Calculated properties

| formula | system | theory | remark | forward activation barrier from the adsorbed reactant [eV] | energy of the activated complex relative to the reactant in the gas phase [eV] |
|---|---|---|---|---|---|
| surface reaction chd(ads) → cyclo[CH$_{2}$CHCHCHCHCH](ads) + H(ads) on Ru(0001) | chd: 1,3-cyclohexadiene | r2SCAN+rVV10//rev-vdW-DF2 | the same calculation in rev-vdW-DF2 missed its lab check | 0.02 | -2.87 |